compound; system; theory; remark; C_Q(¹⁷O) [MHz]
amorphous InGaZnO4 of low density (4.75 g/cm³); "O atom (bonded to 1 Ga and 2 Zn; 2.71 Å from the defect) at interstitial H (charge -1; as H on metal; nearest metals In at 1.8 Å, Ga at 2.7 Å, Zn at 2.8 Å, Ga at 3.1 Å and In at 3.3 Å)"; HSE06 on r²SCAN geometries; "such values missed their lab check; a learned potential made the glass; usually not the lowest form at this charge; the sign means little, as η is near 1"; 5.07